Calculated properties

At the r²SCAN level, Al3RuY in #221 shows an average net Bader charge per Y atom of 1.49 e, an average net Bader charge per Ru atom of -3.72 e and an average net Bader charge per Al atom of 0.74 e.
At the r2SCAN+rVV10 level, C14H19NO4S in P21 shows an average net Bader charge per C atom of 0.29 e, an average net Bader charge per H atom of 0.11 e, an average net Bader charge per O atom of -1.21 e, an average net Bader charge per N atom of -1.29 e and an average net Bader charge per S atom of 0.00 e.
At the r2SCAN+U+rVV10 level, CuFeBr2Cl2 in P1 shows an average net Bader charge per Cu atom of 0.68 e, an average net Bader charge per Fe atom of 1.46 e, an average net Bader charge per Br atom of -0.49 e and an average net Bader charge per Cl atom of -0.59 e.
According to r²SCAN, Y2CoAl3 in P63/mmc has an average net Bader charge per Y atom of 1.44 e, an average net Bader charge per Co atom of -1.51 e and an average net Bader charge per Al atom of -0.46 e.
At the r²SCAN level, CoLa2Ni in #11 shows an average net Bader charge per La atom of 1.09 e, an average net Bader charge per Co atom of -1.02 e and an average net Bader charge per Ni atom of -1.15 e.
At the r²SCAN level, Ti3Mn4Ga in P4/mmm shows an average net Bader charge per Ti atom of 1.04 e, an average net Bader charge per Mn atom of -0.66 e and an average net Bader charge per Ga atom of -0.49 e.
At the r2SCAN+U level, Al8CoO16Zn3 in #115 shows an average net Bader charge per Zn atom of 1.33 e, an average net Bader charge per Co atom of 1.37 e, an average net Bader charge per Al atom of 2.58 e and an average net Bader charge per O atom of -1.63 e.
According to r²SCAN, Ag3AlBa2Ge4 in #115 has an average net Bader charge per Ba atom of 1.27 e, an average net Bader charge per Ag atom of -0.38 e, an average net Bader charge per Al atom of 1.27 e and an average net Bader charge per Ge atom of -0.67 e.